We ran RPBE + transition-state theory with r²SCAN vibrations on dinickel silicide (Ni$_{2}$Si) (#62) (stoichiometric crystal) (remark: the same calculation in r2SCAN missed its lab check on diffusion in compounds; a lower path may exist) and found that its activation energy for net-transport (not tracer) diffusion of Si along the a axis at 300 °C is 2.49 eV, its base-10 logarithm of the net-transport diffusion coefficient of silicon along [100], as distinct from its tracer value, in cm²/s at 100 °C is -35.7, its base-10 logarithm of the net-transport diffusion coefficient of silicon along [100], as distinct from its tracer value, in cm²/s at 300 °C is -24.0 and its base-10 logarithm of the net-transport diffusion coefficient of silicon along [100], as distinct from its tracer value, in cm²/s at 400 °C is -20.7.
When rhodium silicide (RhSi) (#62) (0.2 at.% excess Si) is calculated with r²SCAN + transition-state theory with r²SCAN vibrations (remark: this method missed its lab check on diffusion in compounds; a lower path may exist), the activation energy for net-transport (not tracer) diffusion of Si along the a axis at 300 °C is 2.89 eV, the base-10 logarithm of the net-transport diffusion coefficient of silicon along [100], as distinct from its tracer value, in cm²/s at 100 °C is -41.4, the base-10 logarithm of the net-transport diffusion coefficient of silicon along [100], as distinct from its tracer value, in cm²/s at 300 °C is -27.8, the base-10 logarithm of the net-transport diffusion coefficient of silicon along [100], as distinct from its tracer value, in cm²/s at 400 °C is -24.0, the frequency factor D$_{0}$ for net Si transport along a (not the tracer value) is 0.005 cm²/s and the activation volume for net-transport (non-tracer) diffusion of Si along the a axis is 0.31 atomic volumes.
We ran RPBE + transition-state theory with r²SCAN vibrations on pentatitanium trisilicide (Ti$_{5}$Si$_{3}$) (#193) (stoichiometric crystal) (remark: the same calculation in r2SCAN missed its lab check on diffusion in compounds; a lower path may exist) and found that its activation energy for net-transport (non-tracer) diffusion of Si along the c axis at 300 °C is 3.84 eV, its log₁₀ of the c-axis Si diffusivity for net mass transport (not the tracer diffusivity) in cm²/s at 100 °C is -51.2, its log₁₀ of the c-axis Si diffusivity for net mass transport (not the tracer diffusivity) in cm²/s at 300 °C is -33.2 and its log₁₀ of the c-axis Si diffusivity for net mass transport (not the tracer diffusivity) in cm²/s at 400 °C is -28.2.
When zirconium disilicide (ZrSi$_{2}$) (#63) (0.2 at.% excess Si) is calculated with r²SCAN + transition-state theory with r²SCAN vibrations (remark: this method missed its lab check on diffusion in compounds; a lower path may exist), the activation energy for net-transport (non-tracer) diffusion of Si along the c axis at 300 °C is 2.02 eV, the log₁₀ of the c-axis Si diffusivity for net mass transport (not the tracer diffusivity) in cm²/s at 100 °C is -28.4, the log₁₀ of the c-axis Si diffusivity for net mass transport (not the tracer diffusivity) in cm²/s at 300 °C is -18.8, the log₁₀ of the c-axis Si diffusivity for net mass transport (not the tracer diffusivity) in cm²/s at 400 °C is -16.2, the pre-exponential factor of the net-transport (non-tracer) diffusion coefficient of Si along the c axis is 0.08 cm²/s and the activation volume for net-transport (non-tracer) diffusion of Si along the c axis is 1.05 atomic volumes.
We ran RPBE + transition-state theory with r²SCAN vibrations on NiSi (Pnma) (0.2 at.% excess Si) (remark: the same calculation in r2SCAN missed its lab check on diffusion in compounds; a lower path may exist) and found that its activation energy for net-transport (non-tracer) diffusion of Si along the c axis at 300 °C is 2.05 eV, its log₁₀ of the c-axis Si diffusivity for net mass transport (not the tracer diffusivity) in cm²/s at 100 °C is -31.7, its log₁₀ of the c-axis Si diffusivity for net mass transport (not the tracer diffusivity) in cm²/s at 300 °C is -22.1 and its log₁₀ of the c-axis Si diffusivity for net mass transport (not the tracer diffusivity) in cm²/s at 400 °C is -19.3.
When pentamolybdenum trisilicide (Mo$_{5}$Si$_{3}$) (#140) (0.2 at.% excess Si) is calculated with r²SCAN + transition-state theory with r²SCAN vibrations (remark: this method missed its lab check on diffusion in compounds; a lower path may exist), the activation energy for net-transport (non-tracer) diffusion of Si along the c axis at 300 °C is 3.57 eV, the log₁₀ of the c-axis Si diffusivity for net mass transport (not the tracer diffusivity) in cm²/s at 100 °C is -47.1, the log₁₀ of the c-axis Si diffusivity for net mass transport (not the tracer diffusivity) in cm²/s at 300 °C is -30.3, the log₁₀ of the c-axis Si diffusivity for net mass transport (not the tracer diffusivity) in cm²/s at 400 °C is -25.7, the pre-exponential factor of the net-transport (non-tracer) diffusion coefficient of Si along the c axis is 10 cm²/s and the activation volume for net-transport (non-tracer) diffusion of Si along the c axis is 0.70 atomic volumes.
When titanium monosilicide (TiSi) (#62) (0.2 at.% excess Ti) is calculated with PBEsol + transition-state theory with r²SCAN vibrations (remark: the same calculation in r2SCAN missed its lab check on diffusion in compounds; leaves out a mechanism that could be faster; a lower path may exist), the activation energy for net-transport (non-tracer) diffusion of Si along the c axis at 300 °C is 2.93 eV, the log₁₀ of the c-axis Si diffusivity for net mass transport (not the tracer diffusivity) in cm²/s at 100 °C is -43.5, the log₁₀ of the c-axis Si diffusivity for net mass transport (not the tracer diffusivity) in cm²/s at 300 °C is -29.6 and the log₁₀ of the c-axis Si diffusivity for net mass transport (not the tracer diffusivity) in cm²/s at 400 °C is -25.8.
We ran r²SCAN + transition-state theory with r²SCAN vibrations on trimolybdenum silicide (Mo$_{3}$Si) (#223) (stoichiometric crystal) (remark: this method missed its lab check on diffusion in compounds; a lower path may exist) and found that its diffusion activation energy Q of Si for net transport, not tracer diffusion, at 300 °C is 5.44 eV, its log10 D_Si (cm²/s) at 100 °C, net transport, not tracer is -72.8, its log10 D_Si (cm²/s) at 300 °C, net transport, not tracer is -47.1, its log10 D_Si (cm²/s) at 400 °C, net transport, not tracer is -40.0, its pre-exponential factor of the net-transport (not tracer) diffusion coefficient of Si is 5 cm²/s and its V$_{a}$ of D_Si (net-transport diffusivity, not tracer) is 0.97 atomic volumes.
When PdSi (Pnma) (stoichiometric crystal) is calculated with r²SCAN + transition-state theory with r²SCAN vibrations (remark: this method missed its lab check on diffusion in compounds; a lower path may exist), the activation energy for net-transport (non-tracer) diffusion of Si along the c axis at 300 °C is 1.92 eV, the log₁₀ of the c-axis Si diffusivity for net mass transport (not the tracer diffusivity) in cm²/s at 100 °C is -27.1, the log₁₀ of the c-axis Si diffusivity for net mass transport (not the tracer diffusivity) in cm²/s at 300 °C is -18.1, the log₁₀ of the c-axis Si diffusivity for net mass transport (not the tracer diffusivity) in cm²/s at 400 °C is -15.5, the pre-exponential factor of the net-transport (non-tracer) diffusion coefficient of Si along the c axis is 0.06 cm²/s and the activation volume for net-transport (non-tracer) diffusion of Si along the c axis is 0.91 atomic volumes.
When ruthenium monosilicide (RuSi) (#221) (stoichiometric crystal) is calculated with RPBE + transition-state theory with r²SCAN vibrations (remark: the same calculation in r2SCAN missed its lab check on diffusion in compounds; a lower path may exist), the diffusion activation energy Q of Si for net transport, not tracer diffusion, at 300 °C is 2.43 eV, the log10 D_Si (cm²/s) at 100 °C, net transport, not tracer is -33.3, the log10 D_Si (cm²/s) at 300 °C, net transport, not tracer is -21.8 and the log10 D_Si (cm²/s) at 400 °C, net transport, not tracer is -18.6.
When CaSi2 (R-3m) (0.2 at.% excess Si) is calculated with r²SCAN + transition-state theory with r²SCAN vibrations (remark: this method missed its lab check on diffusion in compounds; a lower path may exist), the activation energy for net-transport (non-tracer) diffusion of Si along the c axis at 300 °C is 4.71 eV, the log₁₀ of the c-axis Si diffusivity for net mass transport (not the tracer diffusivity) in cm²/s at 100 °C is -62.6, the log₁₀ of the c-axis Si diffusivity for net mass transport (not the tracer diffusivity) in cm²/s at 300 °C is -40.3, the log₁₀ of the c-axis Si diffusivity for net mass transport (not the tracer diffusivity) in cm²/s at 400 °C is -34.2, the pre-exponential factor of the net-transport (non-tracer) diffusion coefficient of Si along the c axis is 10 cm²/s and the activation volume for net-transport (non-tracer) diffusion of Si along the c axis is 2.26 atomic volumes.
We ran r²SCAN + transition-state theory with r²SCAN vibrations on hafnium disilicide (HfSi$_{2}$) (#63) (0.2 at.% excess Hf) (remark: this method missed its lab check on diffusion in compounds; a lower path may exist) and found that its activation energy for net-transport (not tracer) diffusion of Si along the a axis at 300 °C is 1.55 eV, its base-10 logarithm of the net-transport diffusion coefficient of silicon along [100], as distinct from its tracer value, in cm²/s at 100 °C is -24.3, its base-10 logarithm of the net-transport diffusion coefficient of silicon along [100], as distinct from its tracer value, in cm²/s at 300 °C is -17.0, its base-10 logarithm of the net-transport diffusion coefficient of silicon along [100], as distinct from its tracer value, in cm²/s at 400 °C is -14.9, its frequency factor D$_{0}$ for net Si transport along a (not the tracer value) is 0.0005 cm²/s and its activation volume for net-transport (non-tracer) diffusion of Si along the a axis is 0.12 atomic volumes.